Computed values

amorphous phase of In-Ga-Zn-O with 3:2:1 cation stoichiometry, In atom (bonded to 6 O; 3.44 Å from the defect) at an O vacancy holding two H (charge +2; as one H on metal and a hydroxyl; the missing O was bonded to 2 In and 1 Ga; nearest metals In at 2.0 Å, In at 2.1 Å, Ga at 2.8 Å, Ga at 3.0 Å and Ga at 3.4 Å)
functional: LAK on r2SCAN geometries
remark: such values missed their lab check, which had only other elements; a learned potential made the glass; the sign means little, as η is near 1
nuclear quadrupole interaction constant C_Q(¹¹⁵In): -283 MHz

amorphous In-Ga-Zn oxide (In:Ga:Zn = 3:1:1), In atom (bonded to 5 O at 2.06 to 2.41 Å), defect-free, quenched sample 7
functional: LAK on r2SCAN geometries
remark: such values missed their lab check, which had only other elements; a learned potential made the glass; the sign means little, as η is near 1
nuclear quadrupole interaction constant C_Q(¹¹⁵In): 233 MHz